A palladium-for-zinc substitution (Pd_Zn) in zincite (zinc oxide) (charge +2, spin 1, about C3v symmetry, nucleus: Zn with 4 O at 1.92 to 2.06 Å, 3.02 Å from the atom with the most spin, mean of 3 alike) was studied in DFT-HSE06, where its quadrupole coupling eQVzz/h of ⁶⁷Zn equals 29.9 MHz, its field-gradient asymmetry η equals 0.25, its net spin on the atom (in its Voronoi cell) equals -0.001 electrons, its net s spin on the atom (in its PAW sphere) equals -0.001 electrons, its net p spin on the atom (in its PAW sphere) equals -0.002 electrons and its net d spin on the atom (in its PAW sphere) equals 0.002 electrons.